| Compound | Symmetry | System | Theory | Substitution energy E_sub [eV] |
|---|---|---|---|---|
| Ag₃AsO₄ | P4̄3n, No. 218 | Sc incorporated on the As sublattice (ScAs), 1 in 4 | DFT (PBEsol) | -2.91 |